First-principles data

TlAgPdBr5 [C2/c] by r2SCAN+rVV10 → formation enthalpy -0.5 eV atom⁻¹
LaMg6In2 [P4/mmm] by r²SCAN → formation enthalpy -0.2 eV atom⁻¹
MnUSe4 [P2/m] by r2SCAN+rVV10 → formation enthalpy -1.0 eV atom⁻¹
Sc7Pd2Se2 [Imm2] by r²SCAN → formation enthalpy -1.0 eV atom⁻¹
Y2Ag5Zn12 [R-3m] by r²SCAN → formation enthalpy -0.2 eV atom⁻¹
CaNi6As4 [P-6m2] by r²SCAN → formation enthalpy -0.4 eV atom⁻¹
LaFe2Al3 [Cmcm] by r²SCAN → formation enthalpy -0.3 eV atom⁻¹
TlRuO4Cl [C2/m] by r2SCAN+rVV10 → formation enthalpy -0.8 eV atom⁻¹
K2PtH6 [Fm-3m] by r²SCAN → formation enthalpy -0.5 eV atom⁻¹
LaFe5P3 [Cmcm] by r²SCAN → formation enthalpy -0.6 eV atom⁻¹
NbCo2Al3 [P4/mmm] by r²SCAN → formation enthalpy -0.5 eV atom⁻¹
Ag2ZrF6 [C2/c] by r²SCAN → formation enthalpy -2.8 eV atom⁻¹
K4YU3S8 [R-3m] by r2SCAN+rVV10 → formation enthalpy -1.9 eV atom⁻¹
Ca4Ag5Sn3 [Cm] by r²SCAN → formation enthalpy -0.5 eV atom⁻¹
LaCoAl [C2/m] by r²SCAN → formation enthalpy -0.3 eV atom⁻¹
NaBiP2S6 [P1] by r²SCAN → formation enthalpy -0.6 eV atom⁻¹
Y2Co2In3 [C2/m] by r²SCAN → formation enthalpy -0.3 eV atom⁻¹
Cd3ZnO4 [Cmmm] by r²SCAN → formation enthalpy -1.3 eV atom⁻¹
tantala (Ta2O5) [P2/m] by r²SCAN → formation enthalpy -3.1 eV atom⁻¹; vs expt.: Ta2O5 (phase not stated): formation enthalpy = -2091.6 kJ/mol (298 K)
YScMgAl [F-43m] by r²SCAN → formation enthalpy -0.3 eV atom⁻¹
YAlSe3 [Ama2] by r2SCAN+rVV10 → formation enthalpy -1.6 eV atom⁻¹
KTc2Cl11 [P-1] by r2SCAN+rVV10 → formation enthalpy -1.1 eV atom⁻¹
Rb2CuCdF6 [Cmmm] by r2SCAN+U → formation enthalpy -2.6 eV atom⁻¹
RuAgSb6 [C2/m] by r2SCAN+rVV10 → formation enthalpy 0.0 eV atom⁻¹
NaBaHgAs [F-43m] by r2SCAN+rVV10 → formation enthalpy -0.8 eV atom⁻¹
SnGe2Cl6 [C2/c] by r2SCAN+rVV10 → formation enthalpy -1.0 eV atom⁻¹
Ti5VZn4 [P4/mmm] by r²SCAN → formation enthalpy -0.2 eV atom⁻¹
FePd2Se6 [C2/m] by r2SCAN+rVV10 → formation enthalpy -0.3 eV atom⁻¹
MnAl2I6Cl2 [C2/m] by r2SCAN+U+rVV10 → formation enthalpy -1.0 eV atom⁻¹
Sr4CoO6 [R-3c] by r2SCAN+U → formation enthalpy -2.5 eV atom⁻¹
Ni2Pt [C2/m] by r²SCAN → formation enthalpy -0.1 eV atom⁻¹
CsIn2PuCl6 [C2] by r2SCAN+U → formation enthalpy -1.8 eV atom⁻¹